Computed values

When MnCuCs2S4 (Fddd, orthorhombic) is calculated with r2SCAN+rVV10, the average net Bader charge per Cs atom is 0.83 e, the average net Bader charge per Cu atom is 0.56 e, the average net Bader charge per Mn atom is 1.17 e and the average net Bader charge per S atom is -0.85 e.